Calculated properties

YPd₂Sn₂ (100) in #129, 6.6 Å film by PBEsol -> work function 4.10 eV
AuSnSb (001) in #198, 6.6 Å film by r2SCAN (remark: doubtful: the cells may differ in a second way, such as a distortion that only some of them made, so their differences needn't come from the stated change) -> work function 4.38 eV
Sr₂Pd₂Bi₃ (100) in #12, 10.6 Å film by WC -> work function 2.88 eV
BaGa (112̄0) in #194, 16.8 Å film by HSEsol -> work function 2.66 eV
Sc2RuSn in P4/mmm, (110) surface, 6.8 Å film by PBEsol -> work function 4.07 eV
Pd₂Se₃ (010) in #60, 13.0 Å film by HSE06 -> work function 5.65 eV
Si₂C (110) in #141, 8.0 Å film by BLYP -> work function 4.68 eV
WSnS₂Se₂ in #8, two-dimensional structure, 3 layers by r2SCAN+rVV10 (remark: doubtful) -> work function 5.90 eV
Ba₂CaCu₂ZnO₆ (101) in #123, 11.0 Å film by HSE12s (remark: doubtful) -> work function 3.32 eV
V₅W₄Cr (101) in #123, 11.8 Å film by HSE06 -> work function 3.96 eV
V₅MoMn₄ (101) in #123, 5.6 Å film by PBEsol -> work function 4.09 eV
Ti2Ru3Al in P4/mmm, (110) surface, 8.6 Å film by LDA -> work function 4.83 eV
ScMo₅ (100) in #65, 11.1 Å film by HSE06 -> work function 4.44 eV
TiV3 in P4/nmm, (101) surface, 8.7 Å film by HSE03 -> work function 3.64 eV
ScTiSi in P4/nmm, (001) surface, 14.3 Å film by r2SCAN -> work function 3.11 eV
Nb₂MoGa₂ (101) in #127, 9.3 Å film by PBEsol -> work function 4.10 eV